Computed values

r2SCAN molecular dynamics run on clean Si(100) (p(2×2), buckled dimers), one impact of a neutral 35 eV Ar atom, incident at 90° to the surface plane, undeflected path 1.79 and 0.84 Å from Si atoms at the top and 1.4 Å below it, respectively, target temperature 0 K, depth increasing inward from the highest host atom (remark: one trajectory, not a mean) finished: potential energy change at 1 fs = 0.01 eV, potential energy change at 6 fs = 0.12 eV, potential energy change at 11 fs = 0.60 eV, potential energy change at 16.1 fs = 1.95 eV, potential energy change at 21.3 fs = 4.73 eV, potential energy change at 26.9 fs = 8.60 eV